| Formula | Space group | System | Functional | Remark | Specific surface energy [J m-2] |
|---|---|---|---|---|---|
| MgZnO2(11-20) surface | No. 166 | d_slab = 4.5 Å | PBEsol | - | 2.01 |
| α-Bi2Pd(001) surface | No. 12 | d_slab = 11.2 Å | r2SCAN | doubtful: it includes the strain energy of another functional's geometry | 0.40 |
| PtCu2(100) surface | No. 11 | d_slab = 8.9 Å | PBEsol | - | 2.05 |
| GaAl3N4(11-20) surface | No. 156 | d_slab = 4.7 Å | PBE+D4 | doubtful: it includes the strain energy of another functional's geometry | 2.64 |
| hcp hafnium metal(10-10) surface | - | d_slab = 5.5 Å | revPBE | doubtful: it includes the strain energy of another functional's geometry | 1.83 |
| InAlN2(11-20) surface | No. 156 | d_slab = 6.6 Å | PET-MAD-S 1.6 (machine-learned potential) | - | 1.56 |
| SrMn2As2 | P-3m1 | (11-20) surface, 5.9 Å film | PBE | not the ground state; doubtful: it includes the strain energy of another functional's geometry | 0.66 |
| TiTa | Cmmm | (010) surface, 9.2 Å film | EAM (force field) | - | 1.65 |
| Ca4AsSbO(100) surface | No. 107 | d_slab = 4.6 Å | PBE | doubtful: it includes the strain energy of another functional's geometry | 0.68 |
| In2PSb(11-20) surface | No. 156 | d_slab = 4.4 Å | r2SCAN | - | 0.37 |
| B2 RuTi(110) surface | - | d_slab = 4.4 Å | PBEsol | doubtful: it includes the strain energy of another functional's geometry | 2.62 |
| InBAsP(100) surface | No. 31 | d_slab = 7.4 Å | PET-MAD-S 1.6 (machine-learned potential) | - | 0.68 |